Crystal, Symmetry, Functional, Site magnetic moment (max.) [μB], Volume magnetization μ0M [T], Magnitude of the spin polarization at the Fermi level [%], min(E_non-FM) − EFM [meV per magnetic atom]
Co5Ru3Al2, "P4/mmm, no. 123", r²SCAN, 2.19, 0.00, 0.00, -12.2